With SevenNet-l3i5 (machine-learned potential), we obtain for Zr4PtIn2Ga (I4/mmm) (remark: doubtful: it relaxed to a cell whose proportions differ from the given one's by over 8%) a bulk modulus B_0 of 113 GPa.

With PET-OMAD-S (machine-learned potential), we obtain for Hf2SiGe (P4/mmm) a bulk modulus B_0 of 122 GPa.

Calculations on V6Pd3NiAg2 (C2/m) with MACE-MPA-0 (machine-learned potential) yield a bulk modulus B_0 of 169 GPa.

With r²SCAN, we obtain for La3Rh2In2Ga (Amm2) a bulk modulus B_0 of 61 GPa.

Calculations on In2SeS4 (C2/m) with SevenNet-l3i5+D3(BJ) (machine-learned potential) yield a bulk modulus B_0 of 19 GPa.

Calculations on ordered Zn0.25Hg0.75S0.25Se0.25Te0.5 (Fmm2) with Stillinger-Weber (force field) yield a bulk modulus B_0 of 53 GPa.

Calculations on CaSn4O9 (C2) with MACE-MPA-0 (machine-learned potential) yield a bulk modulus B_0 of 82 GPa.

With PBEsol, we obtain for Ba2Ca2SbBiS (I4mm) a bulk modulus B_0 of 37 GPa.

Calculations on HfTa2MoC4 (C2/m) with PBEsol yield a bulk modulus B_0 of 319 GPa.

With EAM (force field), we obtain for Co3Ag (Pmmn) a bulk modulus B_0 of 159 GPa.

With PET-OMat-S (machine-learned potential), we obtain for MnFe5 (P6/mmm) a bulk modulus B_0 of 90 GPa.

Calculations on Ca2GeP2 (Cmc21) with MACE-MPA-0 (machine-learned potential) (remark: doubtful: the cell is unstable against strain in DFT) yield a bulk modulus B_0 of 52 GPa.

Calculations on PdAsN (P213) with PET-MAD-S 1.6 (machine-learned potential) yield a bulk modulus B_0 of 148 GPa.

Calculations on CaPdSeO6 (P312) with PBEsol yield a bulk modulus B_0 of 117 GPa.

Calculations on Zn2Cd2STe3 (Cmm2) with Stillinger-Weber (force field) yield a bulk modulus B_0 of 57 GPa.

Calculations on Co2Ni3Al2 (C2/m) with MEAM (force field) yield a bulk modulus B_0 of 180 GPa.

Calculations on ZrNbFe2Co2 (Imm2) with PET-OMat-S (machine-learned potential) yield a bulk modulus B_0 of 150 GPa.

Calculations on Hf6Co4Cu5Au (Amm2) with PET-OMat-S (machine-learned potential) yield a bulk modulus B_0 of 140 GPa.

With PET-OMAD-S (machine-learned potential), we obtain for Ta5Mo2 (R-3m) a bulk modulus B_0 of 196 GPa.

With r²SCAN, we obtain for Au4In4SnBi3 (Pm) a bulk modulus B_0 of 49 GPa.

Calculations on Hf2Ti2BiSb (I4mm) with PBEsol yield a bulk modulus B_0 of 123 GPa.

With PET-MAD-S 1.6+D3(BJ) (machine-learned potential), we obtain for ordered Ga0.75Al0.25Se (P3m1) a bulk modulus B_0 of 32 GPa.

With SevenNet-0 (machine-learned potential), we obtain for Ba2CaRuFe2O9 (P-3m1) a bulk modulus B_0 of 121 GPa.

With HSE06, we obtain for Sc4Sb3S (Cmmm) a bulk modulus B_0 of 77 GPa.

Calculations on Ca8AuBi5 (I-4) with MACE-MPA-0+D3(BJ) (machine-learned potential) yield a bulk modulus B_0 of 42 GPa.

With PET-OMat-S (machine-learned potential), we obtain for CoPtCu4 (P-3m1) a bulk modulus B_0 of 165 GPa.

With HSE06, we obtain for Sc2C3N6 (R32) a bulk modulus B_0 of 98 GPa.

With HSE06, we obtain for ordered Sn1.5Ge1.5N4 (Imm2) a bulk modulus B_0 of 218 GPa.

Calculations on ordered Ga0.75Al0.25P0.5Sb0.5 (Pmm2) with GAM yield a bulk modulus B_0 of 55 GPa.

Calculations on Ge5Se6 (C2/m) with PET-OMat-S (machine-learned potential) yield a bulk modulus B_0 of 37 GPa.

With PET-OMAD-S (machine-learned potential), we obtain for Y3ZnGa3Ge2 (P-62m) a bulk modulus B_0 of 74 GPa.

With PBEsol, we obtain for Sr2Rh3AgSb4 (P-4m2) a bulk modulus B_0 of 96 GPa.